bixbyite In2O3, P at the O position (P_O), total spin moment of 1 μB in the +2 charge state and 0 μB in the +1 charge state
functional: r2SCAN + one-dimensional multiphonon theory with HSE06 coupling
remark: it has rearranged away from the named sites; one charge is never the lowest (negative U); other routes probably dominate; such values missed their lab check badly, and real capture can be far faster
direct MPE electron capture cross section at 300 K (initial charge +2): 7.8e-15 cm²

bond scission in a free CF3COF molecule to form CF3 and FCO, parent molecule: trifluoroacetyl fluoride
functional: CCSD(T)//ωB97X-D3(BJ)
remark: not checked against measurements
BDE at 0 K: 3.86 eV

amorphous-Al2O3/SnO(001) stack, mean line of the regular O atoms inside the amorphous Al2O3 in a stack
functional: HSE06 ΔSCF on HSE06+D3(BJ) geometries
remark: one small model of the interface; includes this model's interface dipole
O 1s line position on the binding-energy scale (SnO VBM at zero, calibrated to one measured line): 531.65 eV

Cu2O(100) with 5.6 bridging OH per nm² (a model of copper's native oxide), carrying the product of O-H* + RuO4 → O-RuO3(OH)*, reaction RuO3(OH)* + H2 → RuHO3* + H2O, 1.43 nm² cell
functional: r2SCAN+rVV10
remark: not checked against measurements; its electronic state is in doubt; the precursor's own reaction is doubtful
reaction energy from the separated reactants to the adsorbed products: -0.70 eV
E_des of the gaseous product: 0.58 eV